Simulation summary

Si2Cl6 on Ge(100)-(2×1) with each dimer atom capped by a single Cl, undissociated, 0.78 molecules/nm²; HSE06-D3//r²SCAN+rVV10 (remark: not checked against measurements); adsorption energy (negative if bound): -0.50 eV
gaseous SiH3O, name: siloxy radical; PBE0-D3(BJ)//ωB97X-D3(BJ) (remark: not checked against measurements); vertical ionization energy: 11.19 eV; adiabatic ionization energy (the cation is rearranged): 6.29 eV; vertical electron affinity: 2.55 eV; anion vertical detachment energy: 3.41 eV
otherwise H-terminated Si(110), band of the symmetric As-H stretch of AsH2 bonded to Si (mixed with the Si-H stretch of SiH bonded to three Si; one mode per cell) at the reacting site after the step AsH3(g) → AsH2* + H* (at two bonded surface atoms (bare Si and bare Si)), in-plane cell area of 1.3 nm²; rev-vdW-DF2 (remark: not checked against measurements; the product may have lower forms); infrared intensity (per cell, field normal to the surface): 0.0 km/mol
α-Al2O3 (R-3c, rhombohedral), In replacing Al, defect conc. 1E20/cm³, charge 0; r²SCAN + T-matrix and Boltzmann transport (remark: this method missed its lab check); lattice thermal conductivity at 300 K (perpendicular to c): 28.9 W/(m K); lattice thermal conductivity at 300 K (along c): 29.5 W/(m K)
antipolar orthorhombic (Pbca) ZrO2 with Sm on 18.8% of the cation sites and compensating vacancies on 4.69% of the O sites, stress-free, one quasi-random Zr26Sm6O61 cell; DFT-r2SCAN (remark: not checked against measurements; a more distorted form of the stress-free antipolar phase is lower); shortest edge of the pseudocubic cell: 5.147 Å; middle edge of the pseudocubic cell: 5.181 Å; longest edge of the pseudocubic cell: 5.302 Å
reaction cyclo[C(CH(CH3)2)CHCHC(CH3)(O)CHCH]* → cymene* + O* on Ru(10-11), cymene: p-cymene; rev-vdW-DF2 (remark: not checked against measurements); reaction energy (each species adsorbed separately): -1.17 eV
V_O–S complex near the a-Al2O3/a-InGaZnO4 interface, 2.0 Å deep in a-Al2O3, measured from interface 1; DFT-HSE06 (remark: one site in one model; a lower structure may be missing; not checked against measurements); passivation reaction energy (negative if exothermic) exchanging atoms with orthorhombic S8 (Fermi level at mid-gap of amorphous InGaZnO4): 0.31 eV; passivation reaction energy (negative if exothermic) from H2S, releasing H2 (Fermi level at mid-gap of amorphous InGaZnO4): 0.74 eV
ZrHfO4 (Pc, monoclinic), Au replacing Hf, +1 charge state, polar o-phase, Hf and Zr ordered on alternate (001) planes; DFT-r2SCAN; Bader charge of O (mean over 4 atoms 2.0 Å from the defect's centre): -1.08 e; Bader charge of O (mean over 2 atoms 2.1 Å from the defect's centre): -1.12 e; Bader charge of O (one atom 2.9 Å from the defect's centre): -1.26 e; Bader charge of Zr (one atom 3.2 Å from the defect's centre): 2.67 e; Bader charge of O (one atom 3.3 Å from the defect's centre): -1.31 e; Bader charge of Zr (one atom 3.4 Å from the defect's centre): 2.68 e
the reaction RhCl* → Rh* + Cl* on Rh(211) precovered with 7.5 O per nm², 1.07 nm² cell; harmonic transition-state theory on rev-vdW-DF2 (remark: this method missed its lab check on clean surfaces' barriers; the layer rearranges into a higher form than its reference, and a lower one may exist; the barrier may be far too high, as the path may not begin at the reactant's lowest pose; the surface itself rearranges); log10 of the forward rate constant in s⁻¹ (200 °C): 4.7; log10 of the forward rate constant in s⁻¹ (300 °C): 6.1; log10 of the forward rate constant in s⁻¹ (400 °C): 7.1
wurtzite AlN, Ge replacing Al, charge -1, atom: N with 3 Al at 1.86 to 1.88 Å and 1 Ge at 2.02 Å, 2.0 Å from the defect; PBEsol ΔSCF on r²SCAN geometries (remark: such values missed their lab check); core-level N 1s binding-energy shift (relative to the perfect crystal): -0.69 eV
an interstitial O2 molecule in amorphous In-Ga-Zn oxide (In:Ga:Zn = 3:1:1), at a site beside a void where it rests at charge 0 as a triplet O2 molecule, with O bonded to no metal, and O bonded to no metal; DFT-HSE06 (remark: a learned potential made the glass; not checked against measurements, and a related check on crystals missed; one site in one model; includes a lasting rearrangement of the glass); transition level below conduction band (0/-2): 0.40 eV; transition level below conduction band (0/-1): 0.38 eV; transition level below conduction band (-1/-2): 0.42 eV
dissociation of Ta(OH)⁻ into Ta⁻ and OH in the gas phase; ωB97M-V//ωB97X-D3(BJ) (remark: not checked against measurements; an atom's spin-orbit lowering may be too small); dissociation energy at 0 K: 5.34 eV
an isolated pair of neutral Mn and Ir atoms, lowest electronic state found, the interaction energy over the bare nuclei's repulsion; scalar-relativistic r²SCAN (remark: not checked against measurements; lacks spin-orbit coupling, which matters here); screening function (1 Å apart): 0.00492; screening function (1.1 Å apart): 0.00321; screening function (1.2 Å apart): 0.00205; screening function (1.3 Å apart): 0.00126; screening function (1.4 Å apart): 0.000748; screening function (1.5 Å apart): 0.000419
wurtzite AlN with 8.33% B on the cation sublattice, (0001)-oriented film at 0% biaxial strain, single Al44B4N48 special quasirandom structure; r²SCAN+rVV10; mean Bader charge of Al: 2.50 e; mean Bader charge of B: 2.19 e; mean Bader charge of N: -2.47 e
Ge-substituted InAs (F-43m, 1.56% Ge occupancy on the As site, 2.8×10²⁰ cm⁻³), periodic neutral dopants, pristine r2SCAN+rVV10 cell; DFT-r2SCAN (remark: the same calculation in HSE06 missed its lab check); change from spin-orbit coupling in the optical effective mass (undoped host with as many holes in rigid bands): 21 %
[Cd(OH)4]²⁻(aq), singlet tetrahedral complex; B3LYP-D4/C-PCM with 12 explicit outer waters; mean bond length from Cd to hydroxide: 2.211 Å; mean number of hydrogen bonds donated to the outer waters: 2.5; mean number of hydrogen bonds accepted from the outer waters: 8
O vacancy near the interface of amorphous HfO2 on one-layer MoS2, within a-HfO2, 5.2 Å beyond interface 1, first shell of 4 Hf; HSE06+D3(BJ) (remark: one site in one model; one charge is only metastable; a nearby site is lower; a lower state of another sort isn't counted; not converged with the cell's size; a lower structure may be missing; this method missed its lab check); transition level above valence band of monolayer MoS2 (+2/+1): 3.13 eV; transition level below conduction band of monolayer MoS2 (+2/+1): -1.01 eV; transition level above valence band of amorphous HfO2 (+2/+1): 3.98 eV; transition level below conduction band of amorphous HfO2 (+2/+1): 1.57 eV; transition level above valence band of monolayer MoS2 (+2/0): 2.86 eV; transition level below conduction band of monolayer MoS2 (+2/0): -0.74 eV
wurtzite GaN, interstitial F atom, most favourable atomic arrangement for each defect charge; DFT-r2SCAN (remark: not checked against measurements); lowest principal value of the elastic dipole (positive if it expands the crystal) (charge +1, Fermi level at the valence band top): 9.5 eV; middle principal value of the elastic dipole (positive if it expands the crystal) (charge +1, Fermi level at the valence band top): 11.3 eV; highest principal value of the elastic dipole (positive if it expands the crystal) (charge +1, Fermi level at the valence band top): 22.4 eV
a-In–Ga–Zn–O with cation ratio In:Ga:Zn = 2:2:1, O atom (neighbours Ga at 1.78 Å (which has 4 O), Zn at 2.00 Å (5 O), In at 2.08 Å (6 O); 3.02 Å from the defect) at interstitial H (charge -1; as H on metal; nearest metals Ga at 1.6 Å, Ga at 2.4 Å, Zn at 2.5 Å, Zn at 3.0 Å and In at 3.5 Å); DFT-r2SCAN (remark: such values missed their lab check; a learned potential made the glass; usually not the lowest form at this charge; includes a lasting rearrangement of the glass; the sign means little, as η is near 1); quadrupole coupling C_Q of ¹⁷O: -3.96 MHz; field-gradient asymmetry η: 0.98
a-In–Ga–Zn–O with cation ratio In:Ga:Zn = 1:3:6, O atom (bonded to 1 Ga and 2 Zn at 1.83 to 1.97 Å), melt-quench model no. 1, without defects; HSE06 on r²SCAN geometries (remark: such values missed their lab check; a learned potential made the glass); quadrupole coupling C_Q of ¹⁷O: 5.32 MHz
TlMg2Li (Fm-3m, cubic), r2SCAN-relaxed structure; LAK (remark: the lattice has imaginary phonons at 295 K in one or more functionals); mean Fermi velocity: 8.72 ×10⁵ m/s
Ti(CH3CH(CH3)OH)(CH3CH(CH3)O)(NH2) adsorbed on N/Ti-terminated TiN(100); rev-vdW-DF2 (remark: this method missed its lab check); formation energy (against Ti(s), CH4(g), H2O(g), NH3(g) and H2(g)): 0.69 eV
a 6-atom Ir cluster on α-cristobalite SiO2(101) with 4.9 single silanols per nm², lowest heaped or upright form; r²SCAN+rVV10 (remark: may include a change of the surface itself; the program warned about an electronic state); shortest Ir-Ir distance within the cluster: 2.34 Å; shortest distance to a surface O atom: 2.01 Å; net Bader charge on the cluster: -0.02 e; net Hirshfeld spin moment on the cluster: 2.0 μB; adhesion energy against the free cluster frozen in this shape (positive if bound): 2.02 eV
gas-phase reaction [TaCl5]2 → 2 TaCl5; a collision-limit estimate on PBE0-D3(BJ) (remark: not checked against measurements); log10 of an upper bound on the high-pressure rate constant in s⁻¹ (200 °C): 12.6